Q: What does r2SCAN with HSE06 band edges give for Ru on Zn's site in MgZn3Se4 [P-43m] (an ordered alloy)?
A: The highest stable charge is 2 e and the lowest stable charge is -1 e.

Task: estimate the r2SCAN+rVV10//rev-vdW-DF2 result for dissociation of adsorbed HCl into adsorbed Cl and H on Si-terminated TaSi$_2$(10-12) precovered with 9.2 Cl per nm² (surface cell area 1.53 nm²) (remark: the same calculation in rev-vdW-DF2 missed its lab check on clean surfaces' barriers; the layer has a lower arrangement that the search missed; the surface itself rearranges; the layer rearranges into a higher form than its reference, and a lower one may exist; may include a further rebuilding of the surface; the layer is metastable).
Answer: energy of the transition state relative to the gas-phase reactant 1.02 eV and energy of the transition state less that on the clean surface, both relative to the gas 1.18 eV

Q: What does HSE06 give for a Ga vacancy near the Al$_2$SiO$_5$/GaN(0001) interface (1.5 Å into GaN from interface 2, N-face GaN (000-1) / Al$_2$SiO$_5$, 4-fold N coordination) (remark: one site in one model; the defect moves or rebonds away from this site; this method missed its lab check)?
A: The isotropic N-14 hyperfine coupling of the atom with the most spin (charge state +4) is 37.0 MHz.

Q: What does PBEsol give for Al grain boundary diffusion along the Σ9 (221)[1-10] symmetric tilt boundary in fcc Rh (remark: the same calculation in r2SCAN missed its lab check)?
A: The segregation energy from its most stable site in bulk Rh (negative if bound) is -0.08 eV.

Q: What does PBEsol give for the band of the scissor of SiH2 bonded to two O (one mode per cell) at the reacting site after the step O-H* + O-SiH3* → (O)2SiH2* + H2 (earlier: SiH3(NiPr2) binds at O-H and loses NiPr2 as HNiPr2) on amorphous InGaZnO$_4$ with 6.9 OH/nm² (cell area 1.2 nm²) (remark: not checked against measurements; one small patch, and a learned potential made the glass; the product may have lower forms; rough, from few k-points)?
A: The infrared intensity (per cell, summed over both in-plane directions) is 200 km/mol.

Task: estimate the optB88-vdW//rev-vdW-DF2 result for the reaction Ni(CH2CHCH2)(Cp)* → Ni(Cp)* + CH2CHCH2* on Ni/Si-terminated NiSi(111) precovered with 2.6 H per nm² (surface cell area 1.16 nm²) (remark: the same calculation in rev-vdW-DF2 missed its lab check on clean surfaces' barriers; the layer rearranges into a higher form than its reference, and a lower one may exist; the barrier may be too high, as the path starts above the reactants' lowest state).
Answer: activation barrier from the adsorbed reactant 0.92 eV

Q: What does PBEsol ΔSCF on r2SCAN+rVV10 geometries give for a C atom (bonded to O and 2 C, and to C of the surface; one of 2 alike) of intact adsorbed acetylacetone (enol) on bare diamond(100), with symmetric dimers (2×1) (coverage 0.99 per nm²) (remark: not checked against measurements; at best metastable, as a reacted form is lower)?
A: The core-level C 1s binding-energy shift (relative to C bonded to O and 2 C in gaseous Hacac, C-O 1.25 Å, C-C 1.43 to 1.50 Å) is -0.96 eV.

Task: estimate the RPBE at r2SCAN's lattice result for a vacancy of Sb next to interstitial H in zinc-blende GaSb [F-43m] (charge 0, Cs symmetry, local vibrational mode: the highest of 3, mainly a stretch of Ga-H).
Answer: harmonic wavenumber (64-site cell, one k-point) 1721 cm-1

Q: What does r2SCAN+rVV10 give for wurtzite AlN with Mg on 16.7% of the cation sites and Ti on 16.7% of the cation sites ((0001) film at -2% biaxial strain, one quasi-random Al32Mg8Ti8N48 cell, uniform polarization reversal through the layered hexagonal structure) (remark: not checked against measurements)?
A: The switching barrier is 409.6 meV per formula unit, the energy of the reversed state relative to the start, with the dopants left in place is -1.0 meV per formula unit and the spontaneous polarization (half the charge switched along c) is 135.1 μC/cm².

Task: estimate the ωB97M-V//ωB97X-D3(BJ) result for the prereaction complex for the ligand exchange ScBr$_3$(g) + SiCl(CH$_3$)$_3$(g) → ScBr$_2$Cl(g) + SiBr(CH$_3$)$_3$(g) (singlet state) (remark: not checked against measurements).
Answer: enthalpy at 298 K relative to the separated reactants -97.5 kJ/mol

Q: What does r2SCAN+rVV10 give for wurtzite AlN with Li on 12.5% of the cation sites and Ta on 12.5% of the cation sites (stress-free, one quasi-random Al36Li6Ta6N48 cell, uniform polarization reversal through the layered hexagonal structure)?
A: The mean travel of the anions relative to the cations is 0.992 Å and the effective charge of an anion over its travel is -3.00 e.

Q: What does r2SCAN + T-matrix and Boltzmann transport give for Sn replacing P (Sn$_\text{P}$) in zinc blende AlP [F-43m] (q = +1, S = 2/2, without phonon–carrier scattering, n$_{def}$ = 1×10²⁰ cm⁻³) (remark: this method missed its lab check on dopants that give free carriers; leaves out scattering by the defect's spin or reorientation; rough, as its electronic state depends on the k-points)?
A: The lattice thermal conductivity at 300 K (with only the defect's mass change) is 47.7 W/(m K).

Q: What does CCSD(T)//ωB97X-D3(BJ) give for the gas-phase reaction Rh(NH$_2$)Cl$_2$ + NH$_3$ → Rh(NH$_2$)$_2$Cl + HCl (remark: the same calculation in ωB97M-V missed its lab check on transition metals' reaction enthalpies; a large T1 diagnostic)?
A: The reaction enthalpy at 298 K is 2.4 kJ/mol.

Q: What does r2SCAN molecular dynamics give for a lattice Ga atom given an initial recoil energy in cubic GaP [F-43m] (primary knock-on atom with 4 bonds to P, given 27.1 eV of kinetic energy along [-1 0.15 0.55], 46° from head-on with a bonded neighbor, aimed 1.1 Å wide of the P atom 4.4 Å ahead, one 144-atom simulation at 0 K)?
A: The time of the highest potential energy is 95.6 fs, the distance of the struck atom from its site (at the highest potential energy) is 4.19 Å, the closest Ga-Ga approach in the cell is 1.92 Å, the closest Ga-P approach in the cell is 1.75 Å and the closest P-P approach in the cell is 1.98 Å.

Q: What does r2SCAN+rVV10//rev-vdW-DF2 give for the reaction CH$_3$OH* → CH$_3$* + OH* on Ir(111) precovered with 1.9 (Cp) per nm² (surface cell area 1.61 nm²) (remark: not checked against measurements; the layer has a lower arrangement that the search missed)?
A: The reaction energy (each species adsorbed separately) is -0.38 eV.

Q: What does HSE06 on r2SCAN geometries give for a Zn atom (bonded to 4 O; 3.21 Å from the defect) at an O vacancy holding one H (charge +1; as H on metal; the missing O was bonded to 1 In and 3 Zn; nearest metals Zn at 1.7 Å, Zn at 2.2 Å, In at 2.2 Å, Zn at 2.5 Å and Zn at 3.2 Å) in amorphous In-Zn mixed oxide with a molar In-to-Zn ratio of 1:3 (remark: such values missed their lab check; a learned potential made the glass)?
A: The quadrupole coupling C_Q of ⁶⁷Zn is 25.6 MHz.